First-principles data

Formula, Case, Theory, Remark, Energy of reaction for ligand uptake [eV]
bare monoclinic HfO2(-111), "reaction Hf(acac)3* + Hacac(g) → Hf(acac)4* + H* (on O) at a top Hf atom (originally bonded to 6 O), 1.31 nm² cell", rev-vdW-DF2//r2SCAN+rVV10, not checked against measurements; a state may be metastable; crowded by its periodic images, -0.89